First-principles data

| formula | symmetry | system | method | result |
|---|---|---|---|---|
| C7H6N2 | P21 | - | r²SCAN | mean electron effective mass 2.90 m_e |
| Ir4Ti3Mg | R-3m | - | GGA-PBEsol | volume 14.6 Å³/atom |
| PtNb2S4Se2 | C2/m | +2.4% biaxial strain in the (010) plane | r2SCAN+SOC | density of states within about 0.2 eV of the Fermi level 0.175 states/eV per atom |
| Sr2Mg2SiSn | P21/m | on the lattice of Sr2Mg2SiGe | HSE | density of states within about 0.4 eV of the Fermi level 0.081 states/eV per atom |
| Rh2USi2 | I4/mmm | - | GGA-PBEsol | formation energy -0.80 eV/atom |
| SnHfS4 | P2/m | lattice fixed to that of SnPtS4 | SCAN | density of states within about 0.2 eV of the Fermi level 0.029 states/eV per atom |
| TaCu | Pm-3m | - | SCAN | calculated band gap 0.00 eV |
| SnIBr2 | C2/m | -1% biaxial strain in the (001) plane | MACE-MPA-0+D3(BJ) (machine-learned potential) | energy relative to the unstrained cell 0.527 meV/atom; mean in-plane stress, positive in tension -0.206 GPa |